Simulation summary

Calculations on orthorhombic Y3Au3Ag3Al2Ga (Imm2) with vdW-DF-cx yield a volume of 19 Å^3/atom.